First-principles data

* TiNbN2 in P63/mmc: r2SCAN bulk modulus 307 GPa
* Ru₂Sr₂O₇ in Fd3̄m, no. 227: r2SCAN bulk modulus 162 GPa
* InGeTe₃ in P3̄1m, no. 162: r2SCAN bulk modulus 18 GPa
* V₂TiO₄ in P1̄, no. 2: r2SCAN+U+rVV10 bulk modulus 169 GPa
* ReSr₂LiN₄ in P2₁/m, no. 11: r2SCAN+rVV10 bulk modulus 87 GPa
* HfTa4As4 in I4/m: r2SCAN bulk modulus 126 GPa
* Sn₄Ni₃ in C2/m, no. 12: r2SCAN+rVV10 bulk modulus 118 GPa
* NiFe₃ in P4/mmm, no. 123: r2SCAN bulk modulus 186 GPa
* ordered In₀.₂₅Ga₀.₇₅As in P4̄3m, no. 215: r2SCAN bulk modulus 68 GPa
* Ti2In3 in P4/m: PBEsol bulk modulus 98 GPa
* Mg2GeO4 in Imma: r2SCAN bulk modulus 163 GPa [observed: Mg2GeO4 (phase not stated): bulk modulus 179 GPa]
* Al₄CoTb₂Ge₂ in I4/mmm, no. 139: r2SCAN bulk modulus 99 GPa
* CdMg₂Se₃ in I4̄m2, no. 119: r2SCAN+rVV10 bulk modulus 52 GPa
* Pb₂CoLa₆ in Fm3̄m, no. 225: r2SCAN bulk modulus 38 GPa
* Mo₁₆Mg₇PbO₃₂ in I4̄2m, no. 121: r2SCAN+U bulk modulus 153 GPa
* Li4Ba3Si8 in C2/m: r2SCAN+rVV10 bulk modulus 45 GPa
* BaMn2Sn2 in I4/mmm: r2SCAN bulk modulus 49 GPa
* AuCs₄Cl in P2/m, no. 10: r2SCAN+rVV10 bulk modulus 5 GPa
* Au₃Zr in Pmmn, no. 59: r2SCAN bulk modulus 159 GPa
* Al₃Y₅C₄ in P4/mbm, no. 127: r2SCAN+rVV10 bulk modulus 109 GPa
* Ra2WO5 in Pnma: r2SCAN+rVV10 bulk modulus 91 GPa
* LuLi₃Br₆ in C2, no. 5: r2SCAN bulk modulus 17 GPa
* CuZr₂Ge₄ in Cmcm, no. 63: r2SCAN bulk modulus 122 GPa
* AlBaBO₄ in C2, no. 5: r2SCAN bulk modulus 51 GPa